Computed values

BaMn2O4 (space group P2_1/m) by HSE06 -> computed smallest valence-to-conduction band separation at the same k-point 3.16 eV, computed band-gap energy (incl. SOC) 3.14 eV
PrPdSb (space group P6_3/mmc) by r²SCAN -> mass density 8.23 g/cm^3, energy above the convex hull of competing phases 20 meV atom⁻¹, total DOS at the Fermi energy 0.33 per eV per atom
Al5Sb3Te3 (space group Pmm2) by r2SCAN+rVV10 -> Debye sound velocity 2.54 km/s, maximum speed of sound in any direction 4.49 km/s, minimum sound velocity over all directions 1.65 km/s, characteristic acoustic impedance of the polycrystalline material 17.8 MRayl, minimum lattice thermal conductivity at 300 K (Cahill model) 0.47 W/mK
Sr6ScAl(BO3)6 (space group R-3) by r2SCAN for the defects, against the other code's G0W0 band edges -> p-type pinning level above the G0W0 valence band edge 1.92 eV, depth of the n-type pinning level below the G₀W₀ quasiparticle CBM 2.06 eV
Sc3Te2S2 (space group C2/m) by r2SCAN+rVV10 -> atomic volume 23.5 Å³ per atom
Sc4CP2 (space group R-3m) by r²SCAN -> spectrally averaged (400–700 nm) volume-normalised absorption of a small nanosphere in water 15.3 μm² per μm³
Mg3MoN4 (space group Pmn2_1) by TASK -> computed Eg^dir − Eg (TASK) 0.06 eV
Ag4Zn3 (space group I4/mmm), (103) slab by r²SCAN -> surface energy σ 1.07 J m-2
LaSc3Te6 (space group C2), temperature: 300 by r²SCAN -> κL along the highest-κ direction at 300 K (r2SCAN, BTE) 1.93 W/mK, directionally averaged lattice thermal conductivity κl at 300 K for a monoisotopic composition (Peierls–Boltzmann equation, r2SCAN) 1.61 W/mK, four-phonon (4ph) share of scattering among the phonons responsible for heat transport at 300 K from the Peierls–Boltzmann equation in r2SCAN 10.1 %, phonon mean free path at 50% cumulative lattice thermal conductivity at 300 K (BTE, r2SCAN) 35.5 nm, κ_lat along the a axis at 300 K from the phonon Boltzmann equation in r2SCAN 1.91 W/mK, BTE-calculated b-direction phonon thermal conductivity κph at 300 K in r2SCAN 1.05 W/mK
Sc3Mo4 (space group R-3m), (01-15) surface by r²SCAN -> surface energy σ 1.59 J m-2
ZnIn5O8 (space group F-43m) by r²SCAN -> mass density 6.76 g/cm^3, energy above the convex hull of competing phases 69 meV atom⁻¹, cohesive energy of the solid 4.29 eV per atom, total DOS at the Fermi energy 0.08 per eV per atom
Ca5Al2Sb6 (space group Pbam) by r2SCAN+rVV10 -> mass density 4.35 g/cm^3, energy above the convex hull of competing phases -20 meV atom⁻¹, cohesive energy of the solid 3.66 eV per atom [lab value: density 4.31 g/cm³ (theoretical density from unit cell)]